At the GGA-PBEsol level, the point defect Al(Sb) in Pt2Bi3Sb (space group No. 148) (sublattice concentration 1/4) shows an electronic density of states near the Fermi level (within about 0.4 eV) of 0.407 states/eV per atom.
According to GGA-PBE, Ta2NbC3 (space group No. 164) has an electronic density of states near the Fermi level (within about 0.4 eV) of 0.320 states/eV per atom.
According to r²SCAN, the neutral point defect V(Pt) in Ir7Pt (space group No. 65) (32-atom simulation cell) has an electronic density of states near the Fermi level (within about 0.4 eV) of 0.978 states/eV per atom.
According to LDA, the neutral point defect C(i) in delta-HfN (32-atom simulation cell) has an electronic density of states near the Fermi level (within about 0.4 eV) of 0.262 states/eV per atom.
According to vdW-DF, the point defect Zn(Pt) (6-fold site) in BaPt5 (space group No. 191) (6.67% Zn doping) (remark: doubtful: the average over energy may be far from the value at the Fermi level itself, and can even change the other way) has an electronic density of states near the Fermi level (within about 0.4 eV) of 0.684 states/eV per atom.
At the GGA-PBE level, Sr2RuSnO6 (space group I4/m) (remark: not the ground state) shows an electronic density of states near the Fermi level (within about 0.4 eV) of 0.331 states/eV per atom, a spin polarization around the Fermi energy of -85.83 % and a maximum spin magnetic moment on a single atom of 1.413 Bohr magnetons.
According to LDA, the neutral point defect V(Ta) in TaNbRu6 (space group No. 123) (32-atom simulation cell) has an electronic density of states near the Fermi level (within about 0.4 eV) of 1.166 states/eV per atom.
According to r²SCAN, the point defect Nb(Ti) in TiPdSi2 (space group No. 11) (12.5% Nb doping) (remark: doubtful: the average over energy may be far from the value at the Fermi level itself, and can even change the other way) has an electronic density of states near the Fermi level (within about 0.4 eV) of 0.362 states/eV per atom.
At the revTPSS level, a neutral Ta vacancy in TiTaNbC3 (space group I4mm) (30-atom cell) shows an electronic density of states near the Fermi level (within about 0.4 eV) of 0.265 states/eV per atom.
At the GGA-PBE level, CoCuO4 (space group No. 65) shows an electronic density of states near the Fermi level (within about 0.4 eV) of 0.718 states/eV per atom, a spin polarization around the Fermi energy of -18.64 % and a maximum spin magnetic moment on a single atom of 0.943 Bohr magnetons.
At the GGA-PBEsol level, the point defect Si(Ga) in Nb3Ga2 (space group No. 127) (12.5% Si doping) shows an electronic density of states near the Fermi level (within about 0.4 eV) of 0.409 states/eV per atom.
At the PW91 level, Y2ZnCu (space group No. 225) shows an electronic density of states near the Fermi level (within about 0.4 eV) of 0.858 states/eV per atom.
According to PBE+D3(BJ), SrZn2AsSb (space group No. 156) has an electronic density of states near the Fermi level (within about 0.4 eV) of 0.053 states/eV per atom.
At the GGA-PBEsol level, Ti2Nb2CoRu3 (space group No. 69) shows an electronic density of states near the Fermi level (within about 0.4 eV) of 0.760 states/eV per atom, a spin polarization around the Fermi energy of 13.47 %, a maximum spin magnetic moment on a single atom of 1.383 Bohr magnetons and a TiNbRu2–TiNbCo2 mixing energy (P4/mmm endmembers as reference) of -0.586 meV per atom.
At the r2SCAN+D3(BJ) level, the neutral point defect V(Se) (site 1 of 4) in Bi3Sb3Se4S2 (space group No. 156) (36-atom simulation cell) (remark: doubtful) shows an electronic density of states near the Fermi level (within about 0.4 eV) of 0.205 states/eV per atom.
According to GGA-PBEsol, the neutral point defect V(Se) (next to 3 Pt) in TiPtSe4 (space group No. 164) (24-atom simulation cell) has an electronic density of states near the Fermi level (within about 0.4 eV) of 0.384 states/eV per atom.